- S2O6I2F2 in P212121: r2SCAN+rVV10 mean Bader basin volume (S) 3.8 Å³, mean Bader basin volume (I) 35.5 Å³, mean Bader basin volume (O) 16.8 Å³, mean Bader basin volume (F) 15.9 Å³
- ordered Ba0.5Ca0.5AgBi in P-3m1: r2SCAN+rVV10 mean Bader basin volume (Ba) 29.4 Å³, mean Bader basin volume (Ca) 14.7 Å³, mean Bader basin volume (Ag) 26.1 Å³, mean Bader basin volume (Bi) 39.5 Å³
- ScZr5 in P-62m: DFT (r2SCAN) mean Bader basin volume (Sc) 13.8 Å³, mean Bader basin volume (Zr) 25.4 Å³
- scandium rhodium silicide (ScRhSi3) in Cmmm: DFT (r2SCAN) mean Bader basin volume (Sc) 11.5 Å³, mean Bader basin volume (Rh) 22.2 Å³, mean Bader basin volume (Si) 16.2 Å³